Computed values

A substitutional carbon impurity at the nitrogen site (C_N) (site 2 of 2) in BN in P-6m2, #187 (7.14% C-doped) was studied in r2SCAN meta-GGA, where its net spin moment of the cell equals 1 μB and its largest spin moment on one atom equals 0.319 μB.

WIrO4 in Cmmm was studied in DFT (PBEsol), where its lowest optical phonon at the zone centre (negative if imaginary) equals 114.3 cm⁻¹.

The (11-20) surface of LiGaS2 in P3m1 (15.2 Å film) was studied in PBE0@PBE, where its computed smallest direct gap equals 3.210 eV. In the lab, bulk LiGaS2 (Pna21) shows a band gap of 4.15 eV.

Within DFT (PBEsol), the (010) surface of PdNiSi2 in Pmn21 (5.4 Å film) is found to have a surface energy of 1.9 J/m2.

A neutral tin vacancy (V_Sn) (site 2 of 2) in Sn2Si7C in P1, #1 (simulation box of 30 atoms) was studied in DFT (PBEsol), where its computed gap between filled and empty levels equals 0.000 eV.

Within DFT-LDA, a substitutional germanium impurity at the gallium site (Ge_Ga) (site 3 of 4) in Ga2InN3 in P3m1, #156 (1-in-12 replacement) (remark: doubtful: it includes the strain energy of another functional's geometry) is found to have a substitution energy of 1.7 eV.

Hg2CdSe3 in C2, #5 was studied in DFT (PBEsol), where its computed widest gap near the Fermi level equals 0.595 eV and its computed gap between filled and empty levels equals 0.595 eV.

Within DFT (PBEsol), the (0001) surface of CoTiO3 in R-3 (13.8 Å film) is found to have a net magnetic moment of 0.6 μB/atom.

The neutral nitrogen self-interstitial (N_i) in NbTiCN in R3m, #160 (vs. pure elements, 28 atoms/cell) was studied in DFT (PBEsol), where its formation energy equals 3.1 eV.

CoNi2Si6 in Immm was studied in DFT-LDA, where its density of states within about 0.2 eV of the Fermi level equals 0.141 states/eV per atom.

Within r2SCAN+rVV10, W4TeS3Se4 in Pm, #6 is found to have a mean distance from S to its 3 nearest neighbours of 2.414 Å and a mean distance from Te to its 3 nearest neighbours of 2.712 Å.

Within DFT-LDA, a (11-20) slab of Si3CGe2 in P3m1, #156 (5.4 Å thick layer) is found to have a density of states within about 0.2 eV of the Fermi level of 0.412 states/eV per atom.